{"formula": "bare TiN(100)", "case": "N atom (bonded to 3 C, and to Ti of the surface) of intact adsorbed NMe3, coverage 0.86 per nm²", "xc": "r²SCAN ΔSCF on r²SCAN+rVV10 geometries", "remark": "not checked against measurements", "initial-state part of the N 1s shift (relative to N bonded to 3 C in gaseous NMe3, after adding the adsorbate-free surface's work function) [eV]": 1.57}